Computed values

Task: estimate the dielectric-dependent PBE0 result for a-Hf₀.₈Al₀.₂O₁.₃₈N₀.₃₅ on top of WSe₂ monolayer (remark: a learned potential made the glass; this method failed its lab check).
Answer: calculated band-gap energy of the gate insulator 4.872 eV

Q: What does r²SCAN+rVV10 give for Fm-3m NaCl(100) on Pmc21 AlInN2(100) [wurtzite (11-20)]?
A: The ideal work of separation (W_sep) is 1.12 J m-2, the shortest distance across the interface is 2.29 Å and the dipole-induced potential shift at the interface is -2.40 eV.

Task: estimate the HSE06 with spin–orbit coupling result for GaP/Al0.375Ga0.625As0.0625P0.9375 on GaP(110).
Answer: conduction band offset ΔE_c (positive if lower in GaP) -0.235 eV, valence band offset ΔE_v (positive if lower in Al₀.₃₇₅Ga₀.₆₂₅As₀.₀₆₂₅P₀.₉₃₇₅) 0.151 eV, calculated band gap of GaP 2.218 eV and calculated band gap of Al₀.₃₇₅Ga₀.₆₂₅As₀.₀₆₂₅P₀.₉₃₇₅ 2.135 eV

Q: What does HSE06 with spin–orbit coupling give for In0.25Ga0.75P/Zn0.8125Mg0.1875Se on Ge(110)?
A: The valence band offset ΔE_v (positive if lower in Zn₀.₈₁₂₅Mg₀.₁₈₇₅Se) is 0.652 eV, the calculated band gap of In₀.₂₅Ga₀.₇₅P is 1.904 eV and the calculated band gap of Zn₀.₈₁₂₅Mg₀.₁₈₇₅Se is 2.498 eV.

Q: What does r²SCAN+rVV10 with HSE06 band edges give for F4̄3m ZrCoBi(110) with a P6₃/mmc Ti(0001) overlayer (remark: this method failed a lab check: a barrier's change between two metals on one substrate)?
A: The electron barrier height is 0.37 eV and the hole barrier height is 0.92 eV.

Q: What does r²SCAN+rVV10 give for W(110) on rock salt-type NbN(110)?
A: The equilibrium interface separation d_eq is 1.87 Å.

Q: What does r2SCAN give for RuGa on 6H-SiC(0001)?
A: The interfacial energy is 1.53 J m-2.

Q: What does r²SCAN+rVV10 with HSE06 band edges give for Ni(111) on TiO₂(001) (brookite type)?
A: The electron barrier height is 0.73 eV.
Measurements on Ni on TiO2 (rutile) find a Schottky barrier for electrons of 1.1 eV (film, 298 K, effective barrier, thermally grown oxide on Ti, current-voltage).

Task: estimate the HSE06 result for I4̄2d CdSnP₂(101) covered by I4̄2d ZnGeAs₂(101), coincidence cell 3 (remark: not checked against measurements).
Answer: valence band offset ΔE_v (positive if lower in CdSnP₂) 0.41 eV and conduction band offset ΔE_c (positive if lower in CdSnP₂) 0.25 eV

Q: What does r²SCAN+rVV10 with HSE06 band edges give for Pbcm CaNb₂O₄(010) covered by Pnma LaInO₃(110)?
A: The valence band offset ΔE_v (positive if lower in CaNb₂O₄) is -2.75 eV and the conduction band offset ΔE_c (positive if lower in CaNb₂O₄) is -0.49 eV.

Task: estimate the r²SCAN+rVV10 result for the MoTe₂ monolayer/Ta(111) interface.
Answer: W_ad (unrelaxed) 1.607 J m-2, interfacial separation d_int 2.30 Å, work function Φ of the contact 3.907 eV and E_vac(with sheet) − E_vac(without sheet) 0.379 eV

Q: What does r²SCAN+rVV10 give for Pb(111) on ZrO₂(110) (polar orthorhombic hafnia type) (remark: this method failed a lab check: a work of adhesion's change between two substrates)?
A: The separation work is 0.67 J m-2, the work of adhesion (capped at twice the metal surface energy) is 0.67 J m-2 and the wetting angle is 63 deg.